SrMn2As2 (P-3m1) | HSE06 | computed energy band gap: 0.98 eV
In2Se3 (Cm) | the RPA on a reaction (on r2SCAN's orbitals, with some energies from r2SCAN+rVV10) (remark: with the correction of another form of a product) | RPA energy released on O2 uptake: 4.10 eV per molecule
hexagonal CoNbN2 (P63mc) | r²SCAN | maximum magnetic moment on an individual atom: 2.15 μB | magnetization: 0.00 T | abs((N_↑ − N_↓)/(N_↑ + N_↓)) at E_F: 0.00 % | energetic preference for ferromagnetism over the lowest-lying alternative ordering: -101 meV per magnetic atom
Cs2CuSbCl6 (Fm-3m) | HSEsol | magnetization M: 0.00 Bohr magnetons per atom
monoclinic Cu5InSe4 (P21) | r2SCAN+rVV10 | magnetization M: 0.00 Bohr magnetons per atom
tetragonal Fe2Co4GaSi(001) slab (P4/mmm) | r²SCAN | surface energy per unit area: 2.81 J m⁻²
V4Ni2C (Fd-3m) | r²SCAN | bulk modulus B_0: 222 GPa
LiScNb2Fe4P4 (Pmma) | r²SCAN | theoretical density: 5.90 g/cm3 | atomisation energy per atom: 4.97 eV/atom | N(E_F): 0.341 per eV per atom